Compound & Case & Method & Length of the boron–oxygen bond to the ligand [angstrom] & Length of the shortest B–OH bond [angstrom] & Maximum B–OH bond distance [angstrom] \\
\hline
monoanion [B(H$_3$SiO$_4$)(OH)$_3$]⁻ in water solution & tetrahedral, singlet, ligand bound by 1 O, protonated at O ×3; ligand, in any protonation state: silicate & B3LYP-D4/C-PCM with no outer waters & 1.488 & 1.467 & 1.498 \\